Computed values

1. O-vacancy defect near the interface between Al2O3 and Al0.25Ga0.75N(0001), a-Al2O3/Al0.25Ga0.75N(000-1) N-face, interface 2, 4.7 Å into the a-Al2O3, site bonded to 3 Al: HISS (remark: one site in one model; shallow levels aren't counted; a lower structure may be missing) equilibrium trap charge state with the Fermi level at E_v of Al0.25Ga0.75N 2 e, charge state with the lowest formation energy for E_F at the CBM of Al0.25Ga0.75N 0.00 e
2. H interstitial at Si3N4/polar Al0.25Ga0.75N interfaces, 1.7 Å into the amorphous Si3N4 from interface 1, the metal face, (0001), of Al0.25Ga0.75N against Si3N4, bonded to 1 N at charge +1, bonded to 1 Ga at charge -1: HISS (remark: one site in one model; shallow levels aren't counted; the defect moves or rebonds away from this site) equilibrium trap charge state with the Fermi level at E_v of Al0.25Ga0.75N 1 e, charge state with the lowest formation energy for E_F at the CBM of Al0.25Ga0.75N -1 e